Computed values

When AuHf7O16 [P1] (no spin) is calculated with r²SCAN, the density ρ is 10.51 g/cm3 and the crystal binding energy relative to isolated atoms is 7.14 eV per atom.

When Bi7IrP8O32 [No. 1] is calculated with HSE06, the calculated band gap is 3.61 eV.

When the (21-30) facet of D019 Fe3Ge [No. 194] is calculated with r²SCAN, the γ_surf is 1.70 J/m2.

We ran r²SCAN on Al3Be2Cu5Y2 [No. 59] and found that its mean atomic volume is 14.8 A^3/atom.

When NiLa2O3F2 [No. 66] is calculated with r2SCAN+U, the net spin moment is 0.00 Bohr magnetons per atom.

When GaScCuO4 [No. 10] is calculated with a learned potential, on slabs that it relaxed and DFT didn't, the average surface energy of the equilibrium crystal shape from slabs relaxed with a machine-learned potential rather than DFT is 1.11 J/m2, the percentage area of the dominant form in the equilibrium habit, from slabs optimised with a machine-learned interatomic potential and not DFT is 35 %, the equilibrium crystal shape (ECS) flatness (slabs relaxed by ML potential, not DFT) is 1.16, the elongation of the Wulff construction from slabs optimized with a machine learning interatomic potential but not with DFT is 1 and the Wulff shape sphericity (MLIP-relaxed slabs, no DFT relaxation) is 0.87.

When GaF3 [R-3c] is calculated with HISS, the calculated HISS band gap is 9.21 eV and the calculated difference between the lowest direct and fundamental band gaps (E_dir − Eg) in HISS is 0.07 eV. As measured, it has a band gap of 9.6 eV (rhombohedral).

We ran an optimally tuned hybrid (PBE-based, with a spin-orbit correction) on marcasite-type ruthenium diarsenide [No. 58] and found that its calculated difference between the minimum direct gap and the fundamental gap with the optimally tuned hybrid functional is 0.43 eV.

We ran r²SCAN on HfTi2Nb2Sn2B8 [P-6m2] and found that its net spin moment is 0.00 Bohr magnetons per atom.

When the (110) surface of Mg3SbN [Pm-3m] is calculated with r²SCAN, the γ_surf is 1.08 J/m2.

When SbB4Br4 [No. 126] is calculated with r2SCAN+rVV10, the density ρ is 3.85 g/cm3, the E_compound − E_competing phases is 192 meV/atom and the crystal binding energy relative to isolated atoms is 3.93 eV per atom.

We ran r2SCAN+rVV10 on the (001) facet of WNb2O8 [No. 59] and found that its ionisation energy is 8.67 eV.

When Hf6N [No. 148] is calculated with r²SCAN, the density ρ is 13.15 g/cm3, the E_compound − E_competing phases is -9 meV/atom, the crystal binding energy relative to isolated atoms is 6.75 eV per atom and the Fermi-level density of states is 0.74 per eV per atom.

We ran RPA, on RPBE's structures on the (100) facet of MoTi7N8 [No. 225] (sites: 2) and found that its CO adsorption energy (RPA) is -1.17 eV.

We ran HSE06 on In2CuPt2Zr3Sb [No. 119] and found that its calculated min. direct gap is 0.66 eV and its calculated energy gap including spin-orbit interaction is 0.46 eV.

When Al13Fe3 [No. 161] is calculated with r²SCAN, the degree of current spin polarization (negative when minority-spin dominated) is 0.00 %, the ωp,min over all directions is 1.67 eV, the largest plasma energy ħω_p along any direction is 2.40 eV, the ρλ product is 32.7 10⁻¹⁶ Ω m², the resistivity times electron mean free path along the axis where the product is smallest is 22.2 10⁻¹⁶ Ω m² and the product of bulk resistivity and mean free path along the least favourable axis is 42.9 10⁻¹⁶ Ω m².